DFT results

At the GFN1-xTB (tight binding) level, InGaAl2P4 (Pm) (+2.25% [001]/[100] shear strain) shows an elastic strain energy of 1.007 meV/atom and a shear stress of 0.630 GPa.
According to GFN1-xTB (tight binding), ordered Ga0.5Al0.5P (P-4m2) (under uniaxial strain of +1.5% in the [100] direction) has an elastic strain energy of 1.474 meV/atom and a uniaxial stress (tension positive) of 1.448 GPa.
According to Tersoff (force field), ordered Ge0.625Si0.375 (Cm) (under uniaxial strain of -1% in the [010] direction) has an elastic strain energy of 0.968 meV/atom and a uniaxial stress (tension positive) of -1.427 GPa.
According to MACE-MPA-0 (machine-learned potential), Ca3Ag3PAs2 (P-6) (+2.4% biaxial strain in the (0001) plane) has an elastic strain energy of 8.718 meV/atom and a half-trace of the in-plane stress tensor (compression negative) of 2.603 GPa.
At the PET-OMat-S (machine-learned potential) level, BaTaO3 (Pm-3m) (ε_biax = -3% in the (001) plane, all other strains zero) shows an elastic strain energy of 37.64 meV/atom and a half-trace of the in-plane stress tensor (compression negative) of -15.66 GPa.
At the PBE level, Mg3P2 (Pn-3m) (+1.5% biaxial strain in the (111) plane) shows an elastic strain energy of 3.668 meV/atom and a half-trace of the in-plane stress tensor (compression negative) of 1.753 GPa.
At the PBEsol level, Ba2ScTaO6 (P4/mmm) (+1.5% uniaxial strain along [100], other dimensions held) shows an elastic strain energy of 2.826 meV/atom and a uniaxial stress (tension positive) of 4.634 GPa.
According to GFN1-xTB (tight binding), ordered GaP0.75As0.25 (Amm2) (under uniaxial strain of +0.75% in the [100] direction) has an elastic strain energy of 0.362 meV/atom and a uniaxial stress (tension positive) of 0.682 GPa.
According to PBE+D3(BJ), InGa2As2Sb (P3m1) (under uniaxial strain of +2.4% in the [1-100] direction) has an elastic strain energy of 3.507 meV/atom and a uniaxial stress (tension positive) of 1.598 GPa.
At the MACE-MPA-0 (machine-learned potential) level, TaVCN (Pmm2) (under uniaxial strain of -0.75% in the [100] direction) shows an elastic strain energy of 0.968 meV/atom and a uniaxial stress (tension positive) of -4.086 GPa.
According to PET-MAD-S 1.6+D3(BJ) (machine-learned potential), HfZrTi2S8 (P3m1) (+1.5% biaxial strain in the (0001) plane) has an elastic strain energy of 4.823 meV/atom and a half-trace of the in-plane stress tensor (compression negative) of 2.376 GPa.
At the PET-MAD-S 1.6 (machine-learned potential) level, V3B4 (Immm) (under biaxial strain of -2% in the (010) plane) shows an elastic strain energy of 13.77 meV/atom and a half-trace of the in-plane stress tensor (compression negative) of -13.39 GPa.
At the PET-MAD-S 1.6 (machine-learned potential) level, WC-type TaAs (under biaxial strain of -3% in the (0001) plane) shows an elastic strain energy of 24.55 meV/atom and a half-trace of the in-plane stress tensor (compression negative) of -8.083 GPa.
According to MACE-MPA-0 (machine-learned potential), CrCS (Pmn21) (ε_biax = +1.6% in the (001) plane, all other strains zero) (remark: doubtful: it relaxed to a cell whose proportions differ from the given one's by over 8%) has an elastic strain energy of 2.588 meV/atom and a half-trace of the in-plane stress tensor (compression negative) of 1.956 GPa.
At the PBEsol level, InGa4As2Sb3 (I-4m2) (ε_biax = +2.4% in the (001) plane, all other strains zero) (remark: doubtful) shows an elastic strain energy of 10.88 meV/atom.
According to SevenNet-0 (machine-learned potential), stannite-type Cu2ZnSnSe4 (under biaxial strain of -1.6% in the (001) plane) has an elastic strain energy of 1.992 meV/atom and a half-trace of the in-plane stress tensor (compression negative) of -0.850 GPa.
At the r2SCAN level, β-TaNO (P21/c) (-3.6% strain along the [001] axis, no transverse cell relaxation) shows an elastic strain energy of 23.05 meV/atom and a uniaxial stress (tension positive) of -18.41 GPa.
At the PBE level, SrCaPbTiO6 (I-4) (ε_biax = -2.25% in the (001) plane, all other strains zero) (remark: doubtful: it includes the strain energy of another functional's geometry) shows an elastic strain energy of 36.67 meV/atom.
At the LDA level, cubic SrTiO3 (Pm-3m) (under uniaxial strain of -3% in the [111] direction) shows an elastic strain energy of 10.29 meV/atom and a uniaxial stress (tension positive) of -9.368 GPa.
According to PBEsol, Cu2InAlO4 (C2/m) (under biaxial strain of -0.5% in the (001) plane) has an elastic strain energy of 0.553 meV/atom and a half-trace of the in-plane stress tensor (compression negative) of -1.504 GPa.
At the PBEsol level, ordered Si0.5Ge0.5 (Pmma) (under biaxial strain of +2% in the (010) plane) shows an elastic strain energy of 9.574 meV/atom and a half-trace of the in-plane stress tensor (compression negative) of 3.410 GPa.
At the PBEsol level, CdSiN2 (R3m) (under biaxial strain of +1% in the (0001) plane) shows an elastic strain energy of 1.888 meV/atom and a half-trace of the in-plane stress tensor (compression negative) of 2.580 GPa.
According to PET-OMat-S (machine-learned potential), In4Te2SeS (Cm) (under biaxial strain of -1.5% in the (100) plane) has an elastic strain energy of 2.148 meV/atom and a half-trace of the in-plane stress tensor (compression negative) of -0.755 GPa.
At the MACE-MPA-0 (machine-learned potential) level, Sc2TaVO8 (I-4) (ε_biax = -3% in the (001) plane, all other strains zero) shows an elastic strain energy of 29.83 meV/atom and a half-trace of the in-plane stress tensor (compression negative) of -15.31 GPa.
At the PBEsol level, Ruddlesden-Popper Sr2SnO4 (I4/mmm) (-2.4% biaxial strain in the (100) plane) (remark: doubtful) shows an elastic strain energy of 16.53 meV/atom.
At the PET-OMAD-S (machine-learned potential) level, ordered Hf0.5Ti0.5Ge (Amm2) (ε_biax = +3% in the (001) plane, all other strains zero) shows an elastic strain energy of 29.96 meV/atom and a half-trace of the in-plane stress tensor (compression negative) of 8.639 GPa.
According to PET-OMat-S (machine-learned potential), β-Sn (under biaxial strain of +1% in the (110) plane) has an elastic strain energy of 1.361 meV/atom and a half-trace of the in-plane stress tensor (compression negative) of 0.728 GPa.
At the PBEsol level, baddeleyite-type TiO2 (P21/c) (under biaxial strain of +0.8% in the (001) plane) shows an elastic strain energy of 1.378 meV/atom and a half-trace of the in-plane stress tensor (compression negative) of 3.202 GPa.
According to PET-MAD-S 1.6 (machine-learned potential), LaTaO4 (Cmc21) (ε_biax = +3% in the (001) plane, all other strains zero) has an elastic strain energy of 23.09 meV/atom and a half-trace of the in-plane stress tensor (compression negative) of 8.430 GPa.
According to PBEsol, In6SbAs5 (P3m1) (under uniaxial strain of -3% in the [0001] direction) has an elastic strain energy of 7.211 meV/atom and a uniaxial stress (tension positive) of -2.506 GPa.
According to MACE-MPA-0 (machine-learned potential), boron carbide (B13C2) (under biaxial strain of -0.75% in the (10-10) plane) has an elastic strain energy of 0.920 meV/atom and a half-trace of the in-plane stress tensor (compression negative) of -2.629 GPa.
At the PET-OMAD-S (machine-learned potential) level, rock-salt ZrN (Fm-3m) (+0.75% uniaxial strain along [001]) shows an elastic strain energy of 0.997 meV/atom and a uniaxial stress (tension positive) of 3.549 GPa.